{"formula": "tetragonal Mg₂SnSiP₄", "sg": "I-4", "case": "(100) face, t_film = 5.8 Å", "xc": "r2SCAN+rVV10", "calculated E_g [eV]": 1.14}
{"formula": "monoclinic Rb₂CoI₄", "sg": "P2₁/m", "case": "Iᵢ (q = 0) center, 28-atom simulation cell", "xc": "CAM-B3LYP", "calculated maximum bandgap in the neighbourhood of the Fermi energy [eV]": 3.769, "calculated electronic gap between occupied and empty levels [eV]": 3.769, "net spin magnetisation per cell [μ_B]": 11, "largest on-site spin moment [μ_B]": 2.572}
{"formula": "cubic Nb₃Rh", "sg": "Fm-3m", "case": "(110) face, t_film = 9.0 Å", "xc": "optB88-vdW", "calculated E_g [eV]": 0.00, "experiment": "bulk Nb3Rh (A15, Pm-3n): band gap = 0 eV (a metal, no gap)"}
{"formula": "trigonal Hf₆PdAs₂", "sg": "P31m", "case": "Hfᵢ (q = 0) center, 27-atom simulation cell", "xc": "HISS", "DOS within ~0.4 eV of E_F [states/eV per atom]": 0.473}
{"formula": "triclinic Ca₃Au₈Sn₃", "sg": "P-1", "case": "Sn_Ca (q = 0) center (next to 12 Au and 4 Sn), 28-atom simulation cell", "xc": "PBEsol", "DOS within ~0.4 eV of E_F [states/eV per atom]": 0.386}
{"formula": "cubic CoPSe", "sg": "P2₁3", "case": "(001) face, t_film = 5.5 Å", "xc": "r2SCAN", "WF [eV]": 4.86}
{"formula": "trigonal Ba₃TaTi₂O₉", "sg": "P-3m1", "xc": "SevenNet-0 (machine-learned potential)", "volume [Å3/atom]": 13.6}
{"formula": "monoclinic Ge₂SbS₃", "sg": "P2₁/m", "xc": "HSE06", "remark": "doubtful: it includes the strain energy of another functional's geometry", "formation energy per atom [eV per atom]": -0.14}